Computed values

At the r2SCAN meta-GGA level, tetragonal Ni₂Sb in P4/nmm shows a density of states at the Fermi energy of 0.68 per eV per atom. At the r2SCAN meta-GGA level, cubic AlZnRhZr in F-43m shows a nearest-neighbour Rh–Al distance of 2.74 Å, a nearest-neighbour Zn–Al distance of 2.74 Å and a nearest-neighbour Zr–Rh distance of 2.74 Å. According to r2SCAN meta-GGA, orthorhombic Rh₅Ba₂Sb₄ in Fmmm has a plasma frequency ωp of 2.91 eV, a vF,rms of 3.63 ×10⁵ m/s, a ρ0λ product of 23.2 ×10⁻¹⁶ Ω m², a smallest principal plasma frequency of 2.12 eV, a Drude plasma energy (maximum over directions) of 3.97 eV and a resistivity–mean free path product along the best axis of 13.4 ×10⁻¹⁶ Ω m². At the r2SCAN meta-GGA level, tetragonal InZn₄Ag₅ in P4/mmm shows a 5p orbital population per In atom (occupied states) of 2.5 and a band center ε_5p − EF of occupied In states of -3.66 eV. At the r2SCAN meta-GGA level, orthorhombic ZnIr₂Sc₃ in Cmmm shows an average QTAIM atomic volume of Sc of 10.2 Å3, an average QTAIM atomic volume of Ir of 26.0 Å3 and an average QTAIM atomic volume of Zn of 19.8 Å3. At the r2SCAN meta-GGA level, cubic HfAg₃F₈ in Pm-3m shows a theoretical SOC-corrected band gap of 0.00 eV. At the HSE06 hybrid DFT level, monoclinic Fe₂Hf₂Ge₂C in C2/m shows a theoretical bandgap of 0.00 eV. At the HSE06 hybrid DFT level, monoclinic ErCrO₅H in P2₁/c (remark: 4f levels left out) shows a theoretical bandgap of 3.86 eV.